First-principles data

DFT-r2SCAN gives a Zn atom (bonded to 4 O; 3.17 Å from the defect) at interstitial H (charge -1; as H on metal; nearest metals Zn at 1.7 Å, In at 1.9 Å, Zn at 3.2 Å, Ga at 3.3 Å and Ga at 3.3 Å) in amorphous InGaZnO_x (In/Ga/Zn molar ratio 1/1/2) (remark: such values missed their lab check; a learned potential made the glass; usually not the lowest form at this charge) a quadrupole coupling C_Q of ⁶⁷Zn of 31.2 MHz and a field-gradient asymmetry η of 0.38. LAK on r2SCAN geometries predicts that a Zn atom (bonded to 4 O; 1.79 Å from the defect) at an O vacancy (charge +2; the missing O was bonded to 1 In, 1 Ga and 2 Zn; nearest metals Zn at 1.8 Å, Zn at 1.8 Å, Ga at 2.7 Å, In at 3.0 Å and Zn at 3.0 Å) in amorphous InGaZnO4 (cooled at 3 K/ps) (remark: such values missed their lab check; a learned potential made the glass; includes a lasting rearrangement of the glass) has a quadrupole coupling C_Q of ⁶⁷Zn of -20.5 MHz. DFT-r2SCAN predicts that a Zn atom (bonded to 4 O at 1.89 to 2.01 Å) in amorphous InGaZnO_x (In/Ga/Zn molar ratio 1/3/6) (melt-quench model no. 4, without defects) (remark: such values missed their lab check; a learned potential made the glass) has a quadrupole coupling C_Q of ⁶⁷Zn of -18.8 MHz and a field-gradient asymmetry η of 0.53. HSE06 on r2SCAN geometries gives a Zn atom (bonded to 5 O; to 4 O without the defect; 2.92 Å from the defect) at an O vacancy (charge 0; the missing O was bonded to 2 In and 2 Zn; nearest metals Zn at 2.1 Å, In at 2.3 Å, Zn at 2.3 Å, In at 2.5 Å and Zn at 2.9 Å) in amorphous In-Ga-Zn oxide (In:Ga:Zn = 5:1:6) (remark: such values missed their lab check; a learned potential made the glass; it may ionize in a larger cell) a quadrupole coupling C_Q of ⁶⁷Zn of 15.3 MHz.